formula & symmetry & method & result \\
\hline
InAl$_2$B$_{28}$ & P1 & r2SCAN meta-GGA & stiffness coefficient c$_{11}$ 390 GPa; stiffness coefficient c$_{12}$ 80.8 GPa; stiffness coefficient c$_{13}$ 84.3 GPa; stiffness coefficient c$_{22}$ 399 GPa; stiffness coefficient c$_{23}$ 73.6 GPa; stiffness coefficient c$_{33}$ 458 GPa \\
C5H3NOS & P21/c & r²SCAN+rVV10 & stiffness coefficient c$_{46}$ -0.1 GPa \\
C$_{10}$H$_{15}$Br$_2$N$_3$Zn & P-1 & r²SCAN+rVV10 & stiffness coefficient c$_{24}$ -1.6 GPa; stiffness coefficient c$_{25}$ -0.3 GPa; stiffness coefficient c$_{26}$ 0.0 GPa; stiffness coefficient c$_{34}$ 1.0 GPa; stiffness coefficient c$_{35}$ 1.0 GPa; stiffness coefficient c$_{36}$ 1.8 GPa \\
Fe$_2$P$_2$O$_7$ & P-1 & r²SCAN+U & stiffness coefficient c$_{24}$ 9.3 GPa; stiffness coefficient c$_{25}$ 4.8 GPa; stiffness coefficient c$_{26}$ 29.8 GPa; stiffness coefficient c$_{34}$ 5.9 GPa; stiffness coefficient c$_{35}$ 39.8 GPa; stiffness coefficient c$_{36}$ 11.1 GPa \\
BaNi$_2$In$_2$ & C2/m & r2SCAN meta-GGA & stiffness coefficient c$_{11}$ 50.8 GPa; stiffness coefficient c$_{12}$ 33.6 GPa; stiffness coefficient c$_{13}$ 32.1 GPa; stiffness coefficient c$_{22}$ 81.6 GPa; stiffness coefficient c$_{23}$ 56.8 GPa; stiffness coefficient c$_{33}$ 110 GPa \\
Sr$_2$Pt$_4$Al$_3$Si & P-4m2 & r2SCAN meta-GGA & stiffness coefficient c$_{11}$ 163 GPa; stiffness coefficient c$_{12}$ 64.6 GPa; stiffness coefficient c$_{13}$ 96.1 GPa; stiffness coefficient c$_{33}$ 150 GPa; stiffness coefficient c$_{44}$ 41.2 GPa; stiffness coefficient c$_{66}$ -0.1 GPa \\
Ca2AuGa3 & Cm & r2SCAN meta-GGA & stiffness coefficient c$_{46}$ 11.2 GPa \\
Tl$_2$Fe$_2$Cl$_7$ & Cm & r²SCAN+U+rVV10 & stiffness coefficient c$_{44}$ 6.3 GPa; stiffness coefficient c$_{55}$ 6.1 GPa; stiffness coefficient c$_{66}$ 1.7 GPa; stiffness coefficient c$_{15}$ 3.0 GPa; stiffness coefficient c$_{25}$ 3.2 GPa; stiffness coefficient c$_{35}$ 0.1 GPa \\
SrCaAu4 & Immm & r2SCAN meta-GGA & stiffness coefficient c$_{11}$ 114 GPa; stiffness coefficient c$_{12}$ 40.1 GPa; stiffness coefficient c$_{13}$ 94.4 GPa; stiffness coefficient c$_{22}$ 60.8 GPa; stiffness coefficient c$_{23}$ 34.5 GPa; stiffness coefficient c$_{33}$ 124 GPa \\
BaCuPdF$_6$ & C2 & r2SCAN meta-GGA & stiffness coefficient c$_{46}$ -8.3 GPa \\
Zn$_2$CrF$_6$ & P2$_1$/c & r²SCAN+U & stiffness coefficient c$_{44}$ 23.8 GPa; stiffness coefficient c$_{55}$ 30.7 GPa; stiffness coefficient c$_{66}$ 26.1 GPa; stiffness coefficient c$_{15}$ -17.2 GPa; stiffness coefficient c$_{25}$ -5.7 GPa; stiffness coefficient c$_{35}$ -4.6 GPa \\
YBO$_3$ & P-1 & r2SCAN meta-GGA & stiffness coefficient c$_{24}$ -10.1 GPa; stiffness coefficient c$_{25}$ 2.6 GPa; stiffness coefficient c$_{26}$ -50.3 GPa; stiffness coefficient c$_{34}$ -16.0 GPa; stiffness coefficient c$_{35}$ -56.4 GPa; stiffness coefficient c$_{36}$ -8.0 GPa \\
Ti$_6$PdBi & Pm-3 & r2SCAN meta-GGA & stiffness coefficient c$_{11}$ 220 GPa; stiffness coefficient c$_{12}$ 66.2 GPa; stiffness coefficient c$_{44}$ 56.5 GPa \\
CaTaIr & P4/nmm & r2SCAN meta-GGA & stiffness coefficient c$_{11}$ 182 GPa; stiffness coefficient c$_{12}$ 81.2 GPa; stiffness coefficient c$_{13}$ 58.2 GPa; stiffness coefficient c$_{33}$ 92.5 GPa; stiffness coefficient c$_{44}$ 31.3 GPa; stiffness coefficient c$_{66}$ 47.3 GPa \\
La$_5$Pd$_2$Au$_5$ & C2/m & r2SCAN meta-GGA & stiffness coefficient c$_{46}$ -5.3 GPa \\
C$_9$H$_6$O$_2$ & P-1 & r²SCAN+rVV10 & stiffness coefficient c$_{11}$ 16.7 GPa; stiffness coefficient c$_{12}$ 6.7 GPa; stiffness coefficient c$_{13}$ 7.6 GPa; stiffness coefficient c$_{22}$ 20.9 GPa; stiffness coefficient c$_{23}$ 17.1 GPa; stiffness coefficient c$_{33}$ 39.5 GPa \\